DFT results

Task: estimate the hybrid DFT (HSE06) result for a neutral C interstitial in RhCu7 in Fm-3m (32-atom cell, Rh-rich) (remark: doubtful: it includes the strain energy of another functional's geometry).
Answer: formation enthalpy 1.87 eV

Task: estimate the DFT (r2SCAN) result for V_{Fe} (q = 0) (site 2 of 2) in LaFe2Si in R3m, no. 160 (32-atom cell, from the pure elements).
Answer: formation enthalpy 0.90 eV

Q: What does DFT (LDA) give for La_{i} (q = 0) in SrLa2Bi9 in P4/mmm, no. 123 (24-atom cell, from the pure elements) (remark: doubtful: it includes the strain energy of another functional's geometry)?
A: The formation enthalpy is -0.17 eV.

Task: estimate the r2SCAN+rVV10 result for V_{S} (q = 0) (site 1 of 3) in TaW3S3Se5 in Pm, no. 6 (24-atom cell, from the pure elements).
Answer: formation enthalpy 3.44 eV